compound	case	method	remark	result
a bilayer of GaSe-type GaInTe2 (Te-Ga-In-Te from the bottom) on GaSe-type GaInTe2 (Te-In-Ga-Te from the bottom) in AbbA BaaB stacking	sites lettered from the bottom, anions in capitals	rev-vdW-DF2	not checked against measurements	absolute VBM position (referenced to the vacuum above) -5.235 eV; conduction band edge with respect to the vacuum level above the slab -4.486 eV
a bilayer of BiTeCl (Cl-Bi-Te from the bottom) on BiTeCl (Te-Bi-Cl from the bottom) in AbC AbC stacking	sites lettered from the bottom, anions in capitals	optB86b-vdW	not checked against measurements	absolute VBM position (referenced to the vacuum above) -5.942 eV; conduction band edge with respect to the vacuum level above the slab -4.200 eV
heterobilayer of SnSSe over GaSe, AbbA CbA stacked, with the SnSSe layer's S, Sn and Se planes in that order going up	stacking listed bottom to top, anions in uppercase, layers strained to a common in-plane lattice constant	optB86b-vdW	not checked against measurements	absolute VBM position (referenced to the vacuum above) -5.689 eV; conduction band edge with respect to the vacuum level above the slab -5.261 eV
bilayer of GaSe-type GaInS2 (S-Ga-In-S from the bottom) on ZrS2 in AbC AccA stacking	stacking listed bottom to top, anions in uppercase, layers strained to a common in-plane lattice constant	rev-vdW-DF2 with spin-orbit coupling	not checked against measurements	E_VBM − E_vac (top-side vacuum, k at 0.17 of Γ→K) -6.688 eV; layer-resolved VBM weight (layer 1, numbered bottom to top) 17 %; layer-resolved VBM weight (layer 2, numbered bottom to top) 83 %; vacuum-aligned CBM at M (top-side vacuum reference) -5.814 eV; fraction of the CBM state localized on layer 1 from the bottom 99 %; fraction of the CBM state localized on layer 2 from the bottom 1 %
CuInP₂S₆-type monolayer of CuBiP₂Se₆	dipole-up state, relaxation started from a polar geometry	LDA	not checked against measurements; another form is lower than the polar one	absolute VBM position (referenced to the vacuum above) -5.623 eV; conduction band edge with respect to the vacuum level above the slab -4.366 eV
bilayer of HfSSe (Se-Hf-S from the bottom) on HfS₂ in AbC AcB stacking	stacking listed bottom to top, anions in uppercase, layers strained to a common in-plane lattice constant	r2SCAN+rVV10	not checked against measurements	valence-band maximum (VBM) at Γ vs. vacuum above the slab -6.036 eV; layer-resolved VBM weight (layer 1, numbered bottom to top) 0.00 %; layer-resolved VBM weight (layer 2, numbered bottom to top) 100 %; vacuum-aligned CBM at M (top-side vacuum reference) -5.008 eV; fraction of the CBM state localized on layer 1 from the bottom 4 %; fraction of the CBM state localized on layer 2 from the bottom 96 %
sheet of NbOI₂-type NbOClBr, Cl side up and Br side down	relaxed from a polar initial structure	LDA	not checked against measurements	absolute VBM position (referenced to the vacuum above) -6.207 eV; conduction band edge with respect to the vacuum level above the slab -5.537 eV
parallel-stacked MgCl₂ (top)/HfS₂ (bottom) bilayer in the AbC BcA configuration	stacking listed bottom to top, anions in uppercase, layers strained to a common in-plane lattice constant	optB86b-vdW	not checked against measurements	absolute VBM position (referenced to the vacuum above) -6.422 eV; conduction band edge with respect to the vacuum level above the slab -5.231 eV